Task: estimate the hybrid DFT (HSE06) result for interstitial H in a non-crystalline In-Sn-Zn mixed oxide (In:Sn:Zn = 3:1:2 by moles of metal) (Δμ = 0 relative to ½H$_{2}$, E$_{F}$ = CBM, sample 2 with 145 atoms) (remark: a learned potential made the glass; not checked against measurements).
Answer: E$_{form}$ (q = +1, most stable site) -1.35 eV and formation energy at the most stable site in charge state -1 (hydride only at charge -1) 0.98 eV

Task: estimate the r2SCAN+rVV10 result for the reaction InI3* → In vacancy + InI3(g) at a top In atom (originally bonded to 3 O and 3 F) on fluorinated (111)-oriented slab of bixbyite In$_{2}$O$_{3}$ with 3.4 × 10¹⁴ fluorine atoms per cm² (cell area 1.78 nm²) (remark: not checked against measurements; a state may be metastable).
Answer: energy change on desorption of the etch product 5.07 eV

Q: What does r2SCAN-D4/SMD//B3LYP-D4 give for the aqueous cleavage of the Si-Si bond of SiF3-SiH2CH3 (a cluster model of carbon-doped silicon) by water (pure water, 3 explicit water molecules added, via the associative pathway) (remark: this method missed its lab check; a lower path may exist)?
A: The Gibbs free energy barrier at 25 °C (largest rise from the reactants or any preceding minimum) is 110.6 kJ mol⁻¹ and the log10 k (Eyring, per bond, k in s⁻¹, 25 °C, pure water) is -6.6.

Task: estimate the r2SCAN ΔSCF on r2SCAN+rVV10 geometries result for a Cl atom (in Cl2HSi; bonded to Si, and to Ti of the surface; one of 2 alike) of reacted SiHCl3 (split into Cl2HSi (on O and Ti) and Cl (on Ti)) on TiO$_{2}$(101) (anatase, clean surface) (areal coverage of 0.86 per square nanometer) (remark: not checked against measurements; other products may be lower).
Answer: Cl 2p3/2 binding energy shift relative to Cl bonded to Si in gas-phase SiHCl$_{3}$ -1.06 eV, initial-state contribution to the chlorine 2p3/2 chemical shift from chlorine bonded to silicon in SiHCl$_{3}$ vapour 0.38 eV and final-state term of ΔBE(Cl 2p3/2) vs. gas-phase SiHCl$_{3}$ (reference Cl bonded to Si) -1.44 eV

Q: What does hybrid DFT (HSE06) give for the complex formed by F in an interstitial position and Si-site Hf in alpha-quartz SiO$_{2}$ (space group P3$_{2}$21) (overall spin moment 1 μB when the defect charge is 0, 0 μB when it is -1, metastable arrangement when it is -1)?
A: The acceptor level (0/1-) above E$_{v}$ is 1.98 eV and the acceptor level (0/1-) below E$_{c}$ is 5.84 eV.

Task: estimate the hybrid DFT (HSE06) result for Al on Ge's site next to interstitial H in α-quartz GeO2 (space group P3121) (in its lowest form at each charge) (remark: the supercell may bias an open shell's anisotropy; not checked against measurements).
Answer: change in defect formation energy at -1.5% volumetric strain under hydrostatic deformation, charge state +1, Fermi level at the VBM 9 meV, change in defect formation energy at +1.5% volumetric strain under hydrostatic deformation, charge state +1, Fermi level at the VBM -10 meV, formation enthalpy change of the defect in charge state +1 with -2% equibiaxial strain in the (001) plane, Fermi energy at the valence-band edge 7 meV, formation enthalpy change of the defect in charge state +1 with +2% equibiaxial strain in the (001) plane, Fermi energy at the valence-band edge 0 meV, formation energy at -1% strain under [100] uniaxial stress relative to the unstrained crystal, charge state +1, energetically most favourable orientation, Fermi level at the valence band maximum -12 meV and formation energy at +1% strain under [100] uniaxial stress relative to the unstrained crystal, charge state +1, energetically most favourable orientation, Fermi level at the valence band maximum -17 meV

Task: estimate the DFT (r2SCAN) result for the complex formed by P-site O and Ga-site Cd in zinc-blende GaP (space group F$\bar{4}$3m) (q = -2).
Answer: Ga Bader charge (mean of 2 atoms, 2.5 Å from defect centre) 1.05 e, Bader charge of one Ga atom 2.6 Å from the defect center 0.45 e, Bader charge of one P atom 2.9 Å from the defect center -0.79 e, P Bader charge (mean of 2 atoms, 3.4 Å from defect centre) -0.81 e, P Bader charge (mean of 2 atoms, 3.7 Å from defect centre) -0.80 e and Bader charge of one P atom 3.8 Å from the defect center -0.82 e

Q: What does ωB97M-V//ωB97X-D3(BJ) give for gaseous CoH(CH3)Cl2 (remark: spin-contaminated; a species has a lower, rearranged form)?
A: The ground-state spin multiplicity is 2.

Task: estimate the HSE06 on r2SCAN geometries result for an O atom (bonded to 2 In and 2 Zn; 2.52 Å from the defect) at an O vacancy holding one H (charge -1; as H on metal; the missing O was bonded to 2 In and 2 Zn; nearest metals Zn at 1.8 Å, In at 1.9 Å, In at 1.9 Å, Zn at 2.5 Å and Zn at 3.1 Å) in amorphous In-Ga-Zn oxide (In:Ga:Zn = 5:1:6) (remark: such values missed their lab check; a learned potential made the glass; the structure isn't a minimum in HSE06; metals trap two of the electrons, and in HSE06 such forms are almost never as stable as charge +1).
Answer: ¹⁷O quadrupolar coupling constant C_Q 1.66 MHz

Task: estimate the hybrid DFT (HSE06) result for the complex formed by the Ga vacancy and Ga-site Al in wurtzite GaN (space group P6$_{3}$mc) (N↑ − N↓ equivalent to 2 μB at q = -1 and 1 μB at q = -2) (remark: the carrier changes its orbital on the way; such barriers missed their lab check, and real ones can be far lower).
Answer: Marcus barrier height for electron trapping at the defect with charge -1 0.33 eV and activation barrier for capture of a hole at charge -2, Marcus model 0.70 eV

Q: What does harmonic transition-state theory on rev-vdW-DF2 give for cyclo[CCHCH(O)CHCH]* + O* → cyclo[CCCHCH(O)CH]* + OH* on Rh(100) (remark: this method missed its lab check on barriers)?
A: The 200 °C forward rate constant per site at unit coverages, log10(k/s⁻¹) is 1.3, the 300 °C forward rate constant per site at unit coverages, log10(k/s⁻¹) is 3.3, the 400 °C forward rate constant per site at unit coverages, log10(k/s⁻¹) is 4.7 and the log10 of the reverse reaction rate per site in s⁻¹ at unit coverages and 300 °C is 4.3.

Task: estimate the DFT-PBEsol result for wurtzite GaN with Mg on 8.33% of the cation sites and Hf on 8.33% of the cation sites ((0001) film at +2% biaxial strain, one quasi-random Ga40Mg4Hf4N48 cell, uniform polarization reversal through the layered hexagonal structure) (remark: the same calculation in r2SCAN+rVV10 missed its lab check; real films switch at far lower fields).
Answer: forward-switching intrinsic E$_{c}$, from the steepest gradient of the energy–polarization path 26.8 MV/cm and E$_{c}$ (intrinsic, max. path slope, backward) 26.5 MV/cm

Task: estimate the hybrid DFT (HSE06) result for O-deficient, Na-doped monoclinic HfO$_{2}$ (P21/c), 6.25% of cation sites holding Na and 4.69% of O sites empty for charge neutrality (cell and ions relaxed to zero stress, single Hf$_{30}$Na$_{2}$O$_{61}$ SQS cell) (remark: not checked against measurements).
Answer: min(a$_{pc}$, b$_{pc}$, c$_{pc}$) 5.137 angstrom, length of the middle pseudocubic axis 5.176 angstrom and long-axis lattice parameter of the pseudocubic cell 5.313 angstrom

Task: estimate the TASK result for N on O's site with added F near the interface of amorphous Al2O3 on amorphous InGaZnO4 (2.5 Å into the amorphous InGaZnO4 from interface 1) (remark: one site in one model; shallow levels aren't counted; includes a wider rearrangement of the stack; a more oxidized form may be more stable).
Answer: stable charge state at the VBM of amorphous InGaZnO$_{4}$ 4 e

Q: What does r2SCAN+rVV10 give for Be/Sn co-substituted wurtzite AlN with cation-site fractions of 4.17% Be and 4.17% Sn (zero external stress, single Al$_{44}$Be$_{2}$Sn$_{2}$N$_{48}$ SQS cell, concerted ferroelectric switching via layered hexagonal geometry)?
A: The mean anion displacement relative to the cations is 1.183 angstrom and the effective anion charge averaged over the switching path is -2.97 e.

Task: estimate the RPBE//rev-vdW-DF2 result for CF$_{3}$(a) → CF$_{2}$(a) + F(a) on the Pt(111) facet.
Answer: forward barrier E$_{a}$,fwd, referenced to the adsorbed reactant 0.93 eV

Task: estimate the hybrid DFT (HSE06) result for the complex formed by Hf-site Sc and Hf-site Mg in baddeleyite-type HfO$_{2}$ (charge 0, spin 1/2, about C1 symmetry, nucleus: O with 1 O at 1.33 Å, 1 Mg at 2.28 Å and 1 Hf at 2.31 Å, 1.33 Å from the atom with the most spin).
Answer: principal component of A(¹⁷O) with the smallest absolute value 35.9 MHz, principal component of A(¹⁷O) with the second-largest magnitude 39.5 MHz, ¹⁷O principal hyperfine coupling constant (largest in magnitude) -197 MHz and core spin-polarisation contribution to A$_{iso}$(¹⁷O) 64.0 MHz

Q: What does hybrid DFT (HSE06) give for Ga-site Rh in ZB GaAs (N↑ − N↓ equivalent to 0 μB at q = +2 and 1 μB at q = +1) (remark: one charge would lose its carrier to a band)?
A: The configuration coordinate displacement ΔQ for the +2/+1 transition is 2.71 amu^½ Å and the maximum atomic displacement between charge states +2 and +1 is 0.13 angstrom.

Q: What does r2SCAN+rVV10//rev-vdW-DF2 give for H(ads) on NiAl(110) with Al/Ni termination and 7.5 I(ads) per nm² already present (A = 0.94 nm²) (remark: the same calculation in rev-vdW-DF2 missed its lab check on clean surfaces)?
A: The reaction energy of formation from gaseous H$_{2}$ is -0.10 eV and the ΔΔE_ads vs. clean surface (positive = weaker binding) is 0.35 eV.

Q: What does rev-vdW-DF2//r2SCAN+rVV10 give for the etch step (*Ge)Ge(OH)3 + HF(g) → *GeH + GeF(OH)3(g) (HF breaking the last Ge-Ge back bond; once the site has reacted with 2 H2O) on H/Ge(111) at a coverage of one H on every top-layer Ge atom (in-plane cell area of 1.25 nm²) (remark: r2SCAN+rVV10 missed its lab check on barriers; may include the relief of strain in an etched pit)?
A: The reverse activation energy relative to the adsorbed products is 1.87 eV.

Q: What does optB86b-vdW on r2SCAN geometries give for Si-site Os in Ti$_{5}$Si$_{3}$ (space group P6$_{3}$/mcm) (remark: not checked against measurements)?
A: The heat of solution of osmium (references: bulk Os and bulk Si) is 1.77 eV.

Q: What does a mean-field microkinetic model on rev-vdW-DF2 (worse than guessing on published processes) give for thermal ALD of Ni2Al3 on Al-terminated Ni2Al3(10-11) from Ni(PF3)4, then Al(CH3)2Cl, then H2 (doses: 10 Pa for 2 s then 100 Pa for 10 s then 100 Pa for 10 s, with 5 s purges) (remark: this model missed its lab check; saturation is unsure, as dense layers rebuild the surface; no growth of Ni2Al3, with solid C favoured; that may be false, as this functional puts deposition too far uphill)?
A: The net Al GPC at 200 °C is 0.00 atoms/nm², the net Ni GPC at 200 °C is 0.00 atoms/nm², the net Al GPC at 300 °C is 0.00 atoms/nm² and the net Ni GPC at 300 °C is 0.00 atoms/nm².

Q: What does DFT (r2SCAN) give for α-Ga$_{2}$O$_{3}$ (R-3c) doped with Ti on 6.25% of the Ga sites (2.6×10²¹ cm⁻³) (neutral dopant array, unrelaxed cell (undoped r2SCAN lattice), site symmetry 1, SOC off) (remark: not checked against measurements; another form is close in energy, and other methods may prefer it)?
A: The total spin moment per impurity is 1 μB, the on-site magnetic moment of titanium is 0.87 μB and the local magnetic moment on the neighbors of Ti is -0.01 μB.

Q: What does HSE06 ΔSCF on r2SCAN+rVV10 geometries give for a surface Al atom (bonded to 5 O; 1.5 Å below the adsorbate-free surface's top heavy atom) beside intact adsorbed dicobalt hexacarbonyl tert-butylacetylene on clean α-Al$_{2}$O$_{3}$(0001) (areal coverage of 0.73 per square nanometer) (remark: its lab check passed, but had no case like this; a bond of the surface opens)?
A: The Al 2p3/2 BE shift from the substrate signal is 0.10 eV.